Simulation summary

At the HSE06 level, Ge4PbSi10Sn (space group Amm2) shows a density ρ of 4.147 g cm⁻³, a mean nearest-neighbour distance of 2.397 Å, an a of 7.989 Å, a unit-cell parameter b of 7.989 Å, a c-axis lattice parameter of 11.26 Å and a mean Sn–neighbor distance (4 nearest neighbors) of 2.568 Å. At the r2SCAN level, TiWO4 (space group Pnc2) shows a density ρ of 7.562 g cm⁻³, a mean nearest-neighbour distance of 1.948 Å, an a of 4.978 Å, a unit-cell parameter b of 4.624 Å, a c-axis lattice parameter of 5.642 Å and a mean W–neighbor distance (6 nearest neighbors) of 1.979 Å. At the r2SCAN level, AlCuHg2Se4 (space group Pmn21) shows a density ρ of 6.617 g cm⁻³, a mean nearest-neighbour distance of 2.472 Å, an a of 8.197 Å, a unit-cell parameter b of 7.225 Å, a c-axis lattice parameter of 6.844 Å and a mean Se–neighbor distance (4 nearest neighbors) of 2.551 Å. At the PBEsol level, Cu3Ga3O4S2 (space group P-1) shows a density ρ of 5.566 g cm⁻³, a mean nearest-neighbour distance of 1.932 Å, an a of 5.431 Å, a unit-cell parameter b of 5.436 Å, a c-axis lattice parameter of 6.383 Å and a mean O–neighbor distance (4 nearest neighbors) of 1.999 Å. According to r2SCAN, Ag3Cd5MgY3 (space group Imm2) has a density ρ of 7.522 g cm⁻³, a mean nearest-neighbour distance of 3.000 Å, an a of 4.964 Å, a unit-cell parameter b of 14.92 Å, a c-axis lattice parameter of 7.015 Å and a mean Mg–neighbor distance (8 nearest neighbors) of 3.060 Å. According to r2SCAN, BiScTe3Y3 (space group Amm2) has a density ρ of 6.484 g cm⁻³, a mean nearest-neighbour distance of 3.038 Å, an a of 4.336 Å, a unit-cell parameter b of 12.30 Å, a c-axis lattice parameter of 8.676 Å and a mean Sc–neighbor distance (6 nearest neighbors) of 3.012 Å. According to r2SCAN, VMoNi14 (space group Imm2) has a density ρ of 9.294 g cm⁻³, a mean nearest-neighbour distance of 2.460 Å, an a of 4.978 Å, a unit-cell parameter b of 8.065 Å, a c-axis lattice parameter of 8.621 Å and a mean V–neighbor distance (12 nearest neighbors) of 2.476 Å. According to r2SCAN+D3(BJ), In2SSb2Te5 (space group Cm) has a density ρ of 6.153 g cm⁻³, a mean nearest-neighbour distance of 2.860 Å, an a of 21.59 Å, a unit-cell parameter b of 4.193 Å, a c-axis lattice parameter of 7.221 Å and a β (conventional cell) of 109.3 deg. According to HSE06, Ag4Al3GaSe8 (space group P1) has a density ρ of 5.046 g cm⁻³, a mean nearest-neighbour distance of 2.460 Å, an a of 6.787 Å, a unit-cell parameter b of 6.987 Å, a c-axis lattice parameter of 8.425 Å and a mean Al–neighbor distance (4 nearest neighbors) of 2.401 Å. At the PBEsol level, GaIn2Mg (space group F222) shows a density ρ of 6.099 g cm⁻³, a mean nearest-neighbour distance of 3.104 Å, a mean In–neighbor distance (12 nearest neighbors) of 3.147 Å and a mean Mg–neighbor distance (12 nearest neighbors) of 3.147 Å. According to r2SCAN+D3(BJ), ordered Mo0.75W0.25Se2 (space group Imm2) has a density ρ of 7.454 g cm⁻³, a mean nearest-neighbour distance of 2.525 Å, an a of 3.301 Å, a unit-cell parameter b of 26.05 Å, a c-axis lattice parameter of 5.717 Å and a mean Se–neighbor distance (3 nearest neighbors) of 2.526 Å. According to r2SCAN, AlMgSi3Sr (space group P3m1) has a density ρ of 3.076 g cm⁻³, a mean nearest-neighbour distance of 2.678 Å, an a of 4.511 Å, a c-axis lattice parameter of 6.835 Å, a mean Si–neighbor distance (7 nearest neighbors) of 2.718 Å and a mean Al–neighbor distance (7 nearest neighbors) of 2.715 Å.